* Ba8GaGe2 [C2/m]: r2SCAN (remark: metallic, and in good metals electrons carry most of the heat) K/G 1.64, longitudinal wave velocity 2.55 km s⁻¹, shear wave velocity 1.48 km s⁻¹, mean sound speed 1.64 km s⁻¹, T_Debye 140 K, glass limit of κ_lat 0.25 W m-1 K-1
* triclinic C₈H₁₈BBr₂NO₂ [P1̄, No. 2]: r2SCAN+rVV10 K/G 1.87, longitudinal wave velocity 3.06 km s⁻¹, shear wave velocity 1.71 km s⁻¹, mean sound speed 1.90 km s⁻¹, T_Debye 267 K, glass limit of κ_lat 0.80 W m-1 K-1
* tetragonal ordered RhIn₀.₇₅Ga₀.₂₅ [P4/mmm, No. 123]: r2SCAN (remark: metallic, and in good metals electrons carry most of the heat) K/G 2.56, longitudinal wave velocity 5.00 km s⁻¹, shear wave velocity 2.54 km s⁻¹, mean sound speed 2.84 km s⁻¹, T_Debye 338 K, glass limit of κ_lat 0.89 W m-1 K-1
* tetragonal SnAgTi₂ [P4/mmm, No. 123]: r2SCAN (remark: metallic, and in good metals electrons carry most of the heat) K/G 1.81, longitudinal wave velocity 5.17 km s⁻¹, shear wave velocity 2.92 km s⁻¹, mean sound speed 3.24 km s⁻¹, T_Debye 367 K, glass limit of κ_lat 0.88 W m-1 K-1
* Ruddlesden-Popper Cd₂Rb₃Cl₇: r2SCAN+rVV10 K/G 2.56, longitudinal wave velocity 3.56 km s⁻¹, shear wave velocity 1.80 km s⁻¹, mean sound speed 2.02 km s⁻¹, T_Debye 195 K, glass limit of κ_lat 0.42 W m-1 K-1
* cubic CdEr₂S₄ [Fd3̄m, No. 227]: r2SCAN K/G 2.80, longitudinal wave velocity 4.35 km s⁻¹, shear wave velocity 2.14 km s⁻¹, mean sound speed 2.40 km s⁻¹, T_Debye 246 K, glass limit of κ_lat 0.57 W m-1 K-1
* tetragonal Ga₂AuCuSe₄ [I4̄2m, No. 121]: r2SCAN K/G 3.16, longitudinal wave velocity 3.84 km s⁻¹, shear wave velocity 1.81 km s⁻¹, mean sound speed 2.04 km s⁻¹, T_Debye 213 K, glass limit of κ_lat 0.51 W m-1 K-1
* tetragonal NiMnSrGe₂ [I4̄m2, No. 119]: r2SCAN (remark: metallic, and in good metals electrons carry most of the heat) K/G 1.61, longitudinal wave velocity 4.66 km s⁻¹, shear wave velocity 2.72 km s⁻¹, mean sound speed 3.01 km s⁻¹, T_Debye 337 K, glass limit of κ_lat 0.79 W m-1 K-1
* orthorhombic ZnIrRh₄ [Pmmm, No. 47]: r2SCAN (remark: metallic, and in good metals electrons carry most of the heat) K/G 2.14, longitudinal wave velocity 5.63 km s⁻¹, shear wave velocity 3.02 km s⁻¹, mean sound speed 3.37 km s⁻¹, T_Debye 419 K, glass limit of κ_lat 1.1 W m-1 K-1
* paraelectric LN: r2SCAN K/G 1.55, longitudinal wave velocity 8.00 km s⁻¹, shear wave velocity 4.71 km s⁻¹, mean sound speed 5.22 km s⁻¹, T_Debye 707 K, glass limit of κ_lat 2.0 W m-1 K-1; vs experiment: LiNbO3 (R3c): longitudinal speed of sound = 6.57 km/s, transverse speed of sound = 3600 m/s, or 3.6 km/s (single crystal, quasi-shear wave, about 5 deg from Z axis in Y-Z plane), Debye temperature = 571 K (from elastic constants, niobium-rich crystal)
* monoclinic Al₆CoFe₅ [P2/m, No. 10]: r2SCAN (remark: metallic, and in good metals electrons carry most of the heat) K/G 1.58, longitudinal wave velocity 6.28 km s⁻¹, shear wave velocity 3.68 km s⁻¹, mean sound speed 4.08 km s⁻¹, T_Debye 525 K, glass limit of κ_lat 1.4 W m-1 K-1
* monoclinic La₆GeAs₂Se₃ [C2/m, No. 12]: r2SCAN+rVV10 (remark: metallic, and in good metals electrons carry most of the heat) K/G 1.72, longitudinal wave velocity 4.52 km s⁻¹, shear wave velocity 2.58 km s⁻¹, mean sound speed 2.87 km s⁻¹, T_Debye 278 K, glass limit of κ_lat 0.57 W m-1 K-1
* orthorhombic dicobalt germanide [Pnma, No. 62]: r2SCAN (remark: metallic, and in good metals electrons carry most of the heat) K/G 2.35, longitudinal wave velocity 5.83 km s⁻¹, shear wave velocity 3.04 km s⁻¹, mean sound speed 3.40 km s⁻¹, T_Debye 450 K, glass limit of κ_lat 1.3 W m-1 K-1
* orthorhombic SnLa₂Te₅ [Pbam, No. 55]: r2SCAN+rVV10 (remark: metallic, and in good metals electrons carry most of the heat) K/G 2.66, longitudinal wave velocity 3.50 km s⁻¹, shear wave velocity 1.75 km s⁻¹, mean sound speed 1.96 km s⁻¹, T_Debye 185 K, glass limit of κ_lat 0.39 W m-1 K-1
* monoclinic In₈Mg₂Ca [C2/m, No. 12]: r2SCAN (remark: metallic, and in good metals electrons carry most of the heat) K/G 3.68, longitudinal wave velocity 3.10 km s⁻¹, shear wave velocity 1.39 km s⁻¹, mean sound speed 1.56 km s⁻¹, T_Debye 159 K, glass limit of κ_lat 0.38 W m-1 K-1
* hexagonal Ti₂Zr₃Sc [P6̄2m, No. 189]: r2SCAN (remark: metallic, and in good metals electrons carry most of the heat) K/G 2.26, longitudinal wave velocity 5.08 km s⁻¹, shear wave velocity 2.68 km s⁻¹, mean sound speed 3.00 km s⁻¹, T_Debye 319 K, glass limit of κ_lat 0.74 W m-1 K-1
* teepleite (Na₂BO₄H₄Cl): r2SCAN K/G 1.64, longitudinal wave velocity 5.62 km s⁻¹, shear wave velocity 3.26 km s⁻¹, mean sound speed 3.62 km s⁻¹, T_Debye 493 K, glass limit of κ_lat 1.4 W m-1 K-1
* orthorhombic sodium gallate [Pna2₁, No. 33]: r2SCAN K/G 2.38, longitudinal wave velocity 5.70 km s⁻¹, shear wave velocity 2.96 km s⁻¹, mean sound speed 3.31 km s⁻¹, T_Debye 418 K, glass limit of κ_lat 1.2 W m-1 K-1
* L21 AlMnPd₂: r2SCAN (remark: metallic, and in good metals electrons carry most of the heat) K/G 3.76, longitudinal wave velocity 4.99 km s⁻¹, shear wave velocity 2.21 km s⁻¹, mean sound speed 2.49 km s⁻¹, T_Debye 304 K, glass limit of κ_lat 0.88 W m-1 K-1
* La8AsP3Te4 [R-3m]: r2SCAN+rVV10 (remark: metallic, and in good metals electrons carry most of the heat) K/G 1.79, longitudinal wave velocity 4.43 km s⁻¹, shear wave velocity 2.50 km s⁻¹, mean sound speed 2.78 km s⁻¹, T_Debye 265 K, glass limit of κ_lat 0.53 W m-1 K-1
* tetragonal SnZn₂Rh₅ [I4/mmm, No. 139]: r2SCAN (remark: metallic, and in good metals electrons carry most of the heat) K/G 2.55, longitudinal wave velocity 5.33 km s⁻¹, shear wave velocity 2.70 km s⁻¹, mean sound speed 3.03 km s⁻¹, T_Debye 373 K, glass limit of κ_lat 1.0 W m-1 K-1
* rhombohedral Sn₄AgSe₈ [R3̄m, No. 166]: r2SCAN+rVV10 (remark: metallic, and in good metals electrons carry most of the heat) K/G 1.67, longitudinal wave velocity 3.48 km s⁻¹, shear wave velocity 2.01 km s⁻¹, mean sound speed 2.23 km s⁻¹, T_Debye 224 K, glass limit of κ_lat 0.48 W m-1 K-1
* monoclinic C₁₄H₆AgN₇O₃ [Cm, No. 8]: r2SCAN+rVV10 K/G 4.90, longitudinal wave velocity 3.15 km s⁻¹, shear wave velocity 1.26 km s⁻¹, mean sound speed 1.43 km s⁻¹, T_Debye 188 K, glass limit of κ_lat 0.61 W m-1 K-1
* cubic TaScBa₂Se₆ [Fm3̄m, No. 225]: r2SCAN+rVV10 K/G 2.02, longitudinal wave velocity 4.30 km s⁻¹, shear wave velocity 2.35 km s⁻¹, mean sound speed 2.62 km s⁻¹, T_Debye 259 K, glass limit of κ_lat 0.55 W m-1 K-1